{"formula": "matlockite-type SrIF", "xc": "r2SCAN+rVV10", "formation energy [eV/atom]": -3.17}